With BEEF-vdW, we obtain for Ni<sub>Tl</sub> (site 1 of 2) in RbScTl<sub>2</sub>Cl<sub>6</sub> (No. 146) (1 of 6 replaced) a theoretical highest occupied to lowest unoccupied eigenvalue gap of 0.000 eV. With HSE06, we obtain for neutral Sn<sub>Cu</sub> in Pd<sub>2</sub>CuSn (No. 123) (supercell size: 32 atoms) a near-Fermi-level density of states (DOS, window half-width ≈ 0.4 eV) of 0.354 states/eV per atom. With BEEF-vdW, we obtain for LaPdRh<sub>3</sub>Hg (No. 160) a near-Fermi-level density of states (DOS, window half-width ≈ 0.4 eV) of 1.244 states/eV per atom and an energy of mixing ΔE<sub>mix</sub> (reference states: LaPd<sub>4</sub>Hg and LaRh<sub>4</sub>Hg, both in space group F-43m) of 30.94 meV/atom. With optB88-vdW, we obtain for IrCo (No. 160) (remark: not the ground state) a near-Fermi-level density of states (DOS, window half-width ≈ 0.4 eV) of 1.328 states/eV per atom, a spin polarization P close to the Fermi level of -18.80 % and a largest on-site spin moment of 1.637 μ_B. With r²SCAN+D3(BJ), we obtain for the (010) surface of MgZn3S4 (Cm) (3.8 Å film) an ionization energy of 6.64 eV. Calculations on a neutral Rh vacancy in Rh2PdSb (I4/mmm) (32-atom cell, from the pure elements) with r2SCAN yield an E<sub>form</sub> of 0.18 eV. With MS-B86bl, we obtain for WCr<sub>2</sub> (No. 194) (remark: doubtful: it includes the strain energy of another functional's geometry) a ΔH<sub>f</sub> of 0.19 eV per atom. With HSE06, we obtain for NaLi<sub>2</sub>CrO<sub>4</sub> (100) (No. 121) (12.5 Å thick layer) a largest on-site spin moment of 0.868 μ_B. With r²SCAN+rVV10, we obtain for Ba<sub>2</sub>PbCaSe<sub>3</sub>S (No. 1) (remark: doubtful: it includes the strain energy of another functional's geometry) a ΔH<sub>f</sub> of -1.94 eV per atom. Calculations on NbW<sub>2</sub> (100) (No. 65) (4.8 Å thick layer) with r2SCAN yield a surface energy σ of 3.77 J/m^2. Calculations on Sb<sub>Te</sub> (next to 6 Sn) in Sn<sub>4</sub>Ge<sub>2</sub>S<sub>3</sub>Te<sub>3</sub> (No. 6) (1 of 6 replaced) with r2SCAN yield an a of 7.160 angstrom, a length of lattice vector b of 4.143 angstrom, a unit cell dimension c of 11.10 angstrom, an average distance from the dopant site to its 6 nearest neighbors of 3.071 angstrom and a volumetric strain based on volume per atom of -1.936 %. Calculations on Pd<sub>Ir</sub> in Hf<sub>2</sub>IrAl<sub>3</sub> (No. 194) (1 of 6 replaced) with r2SCAN yield an a of 5.231 angstrom, a unit cell dimension c of 8.397 angstrom, an average distance from the dopant site to its 6 nearest neighbors of 2.600 angstrom and a volumetric strain based on volume per atom of 0.271 %.